DFT results

ZrWN2 (P-3m1) by r2SCAN -> E_f -0.86 eV per atom
YVB4 (Pmmm) by PET-OMAD-S (machine-learned potential) -> E_f -0.63 eV per atom
Ta3WC4 (C2/c) by LDA -> E_f -0.49 eV per atom
InAlTe3 (P63/mmc) by r2SCAN (remark: doubtful: it includes the strain energy of another functional's geometry) -> E_f -0.29 eV per atom